Task: estimate the rVV10 result for orthorhombic Al10Ni3CoTi2 (space group Amm2) (remark: doubtful: it includes the strain energy of another functional's geometry).
Answer: mixing energy relative to TiNi2Al5 and TiCo2Al5 in the I4/mmm structure -1.161 meV atom⁻¹

Task: estimate the DFT-LDA result for orthorhombic Al10NiCo3Ti2 (space group Amm2) (remark: doubtful: it includes the strain energy of another functional's geometry).
Answer: mixing energy relative to TiNi2Al5 and TiCo2Al5 in the I4/mmm structure -1.564 meV atom⁻¹

Task: estimate the rMS-RPBEl result for tetragonal Al5NiCoTi (space group I4mm) (remark: doubtful: it includes the strain energy of another functional's geometry).
Answer: mixing energy relative to TiNi2Al5 and TiCo2Al5 in the I4/mmm structure 4.597 meV atom⁻¹